Calculated properties

Within r2SCAN+rVV10, a-Hf0.54La0.24Al0.11Ti0.11O1.82 (remark: a learned potential made the glass; this method failed its lab check; its conductivities tend to be low) is found to have a Allen-Feldman thermal conductivity (100 K) of 0.393 W/(m K), a Allen-Feldman thermal conductivity (150 K) of 0.541 W/(m K), a Allen-Feldman thermal conductivity (200 K) of 0.652 W/(m K), a Allen-Feldman thermal conductivity (250 K) of 0.733 W/(m K), a Allen-Feldman thermal conductivity (400 K) of 0.863 W/(m K) and a Allen-Feldman thermal conductivity (500 K) of 0.903 W/(m K).